Computed values

[the study of doping limits (r2SCAN, against HSE06's band edges)] zirconium tungsten nitride Zr3WN6 (space group Cmc2_1): n-type doping limit below the conduction band minimum = -0.16 eV, p-type doping limit above the VBM = 1.14 eV, max(n-type doping limit below CBM, p-type doping limit above VBM) = 1.14 eV
[the study of doping limits (r2SCAN+rVV10, against HSE06's band edges)] Sr2SeS (space group R-3m): n-type doping limit below the conduction band minimum = -1.45 eV, p-type doping limit above the VBM = -0.46 eV
[the study of doping limits (r2SCAN, against HSE06's band edges)] spinel Y2CdSe4 (space group Fd-3m): n-type doping limit below the conduction band minimum = -0.80 eV, p-type doping limit above the VBM = 0.24 eV
[the study of doping limits (r2SCAN+rVV10, against HSE06's band edges)] CdSnSbAs (space group Cc): n-type doping limit below the conduction band minimum = -0.58 eV, p-type doping limit above the VBM = -0.13 eV, lower of the n-type and p-type doping limits = -0.58 eV
[the study of doping limits (r2SCAN+rVV10, against HSE06's band edges)] monoclinic GeP: n-type doping limit below the conduction band minimum = 0.14 eV, p-type doping limit above the VBM = -0.34 eV
[the study of doping limits (r2SCAN+rVV10, against HSE06's band edges)] defect chalcopyrite HgGa2Te4 (space group I-4): n-type doping limit below the conduction band minimum = 0.32 eV, p-type doping limit above the VBM = 0.16 eV
[the study of doping limits (r2SCAN+rVV10, against HSE06's band edges)] GeAs4Te7 (space group P-3m1): n-type doping limit below the conduction band minimum = 0.547 eV, p-type doping limit above the VBM = -0.02 eV
[the study of doping limits (r2SCAN, against HSE06's band edges)] hexagonal antiperovskite Ba3SbN (space group P6_3/mmc): n-type doping limit below the conduction band minimum = -0.30 eV, p-type doping limit above the VBM = 0.28 eV
[the study of doping limits (r2SCAN+rVV10, against HSE06's band edges)] ordered Hg0.25Cd0.75Te (space group I-42m): n-type doping limit below the conduction band minimum = -0.10 eV, p-type doping limit above the VBM = -0.22 eV
[the study of doping limits (r2SCAN, against HSE06's band edges)] ordered ZnSe0.2S0.8 (space group I-4m2): n-type doping limit below the conduction band minimum = 0.11 eV, p-type doping limit above the VBM = -0.33 eV, max(n-type doping limit below CBM, p-type doping limit above VBM) = 0.11 eV
[the study of doping limits (r2SCAN, against HSE06's band edges)] ordered In0.5Al0.5N (space group Pna2_1): n-type doping limit below the conduction band minimum = -1.32 eV, p-type doping limit above the VBM = 0.28 eV, max(n-type doping limit below CBM, p-type doping limit above VBM) = 0.28 eV
[the study of doping limits (r2SCAN+rVV10, against HSE06's band edges)] Al5C3N (space group P6_3mc): n-type doping limit below the conduction band minimum = 0.47 eV, p-type doping limit above the VBM = 1.18 eV
[the study of doping limits (r2SCAN+rVV10, against HSE06's band edges)] Cu2CdSnTeSe3 (space group Cm): n-type doping limit below the conduction band minimum = 0.10 eV, p-type doping limit above the VBM = 0.02 eV
[the study of doping limits (r2SCAN+rVV10, against HSE06's band edges)] smithsonite (ZnCO3): n-type doping limit below the conduction band minimum = 1.66 eV, p-type doping limit above the VBM = 0.44 eV
[the study of doping limits (r2SCAN, against HSE06's band edges)] strontium gallium phosphide Sr3Ga2P4 (space group C2/c): n-type doping limit below the conduction band minimum = 0.06 eV, p-type doping limit above the VBM = -0.24 eV
[the study of doping limits (r2SCAN+rVV10, against HSE06's band edges)] strontium gallium oxide Sr3Ga2O6 (space group I4/mmm): n-type doping limit below the conduction band minimum = 0.00 eV, p-type doping limit above the VBM = 0.68 eV, lower of the n-type and p-type doping limits = 0.00 eV
[the study of doping limits (r2SCAN+rVV10, against HSE06's band edges)] barium indium telluride BaIn2Te4 (space group Cccm): n-type doping limit below the conduction band minimum = -0.40 eV, p-type doping limit above the VBM = 0.32 eV
[the study of doping limits (r2SCAN, against HSE06's band edges)] scheelite CaWO4: n-type doping limit below the conduction band minimum = 0.49 eV, p-type doping limit above the VBM = 1.40 eV
[the study of doping limits (r2SCAN, against HSE06's band edges)] wurtzite ZnTe (space group P63mc): n-type doping limit below the conduction band minimum = 0.41 eV, p-type doping limit above the VBM = -0.70 eV
[the study of doping limits (r2SCAN, against HSE06's band edges)] Bi2(SO4)3 (space group C2/c): n-type doping limit below the conduction band minimum = 2.11 eV, p-type doping limit above the VBM = 1.78 eV
[the study of doping limits (r2SCAN+rVV10, against HSE06's band edges)] RuPS (space group P2_1/c): n-type doping limit below the conduction band minimum = 0.20 eV, p-type doping limit above the VBM = 0.51 eV
[the study of doping limits (r2SCAN, against HSE06's band edges)] calcium hafnium oxide Ca2Hf3O8 (space group C2/m): n-type doping limit below the conduction band minimum = 0.14 eV, p-type doping limit above the VBM = 1.76 eV
[the study of doping limits (r2SCAN, against HSE06's band edges)] silver cadmium oxide Ag2CdO4 (space group I4_1/amd): n-type doping limit below the conduction band minimum = -0.11 eV, p-type doping limit above the VBM = 0.51 eV